{"formula": "Cu₂Se₂TeTi", "sg": "No. 44", "xc": "DFT-PBEsol", "atomic volume [A^3/atom]": 22.8}